First-principles data

We ran LAK with a full core hole on r²SCAN geometries on an O atom (neighbours Ga at 1.84 Å (which has 4 O), Zn at 1.89 Å (4 O), Zn at 2.07 Å (4 O)) in amorphous Ga-Zn mixed oxide with a molar Ga-to-Zn ratio of 1:1 (quenched sample no. 7, free of defects, convolved with a 1 eV broadening function, energies calibrated on the observed peak of ZnO) (remark: not checked against measurements; a learned potential made the glass) and found that its O K-edge XANES peak height (absolute cross section, peak 1 of 4) is 0.94 Mb, its peak absorption cross section at the oxygen K edge (2nd peak out of 4) is 1.02 Mb, its O K-edge XANES peak cross-section (peak 3 of 4) is 0.74 Mb and its O K-edge absorption cross section at the 4th of 4 peaks is 0.38 Mb.
We ran optB88-vdW//rev-vdW-DF2 on Rh(EtCp)(CO)2 adsorbed on Rh(111) precovered with 10.2 H per nm² (1.57 nm² cell) (remark: the same calculation in rev-vdW-DF2 missed its lab check on clean surfaces) and found that its surface binding energy of the adsorbate, Eb (negative if bound) is -3.14 eV.